First-principles data

| compound | space group | system | method | avg. NN distance rNN [Å] | slab thickness d between the centres of the outermost atoms [Å] | shortest nearest-neighbor distance [Å] |
|---|---|---|---|---|---|---|
| fcc Ca | Fm-3m | (110) facet, 5.8 Å thick film | DFT-PBEsol | 3.730 | 3.687 | 3.687 |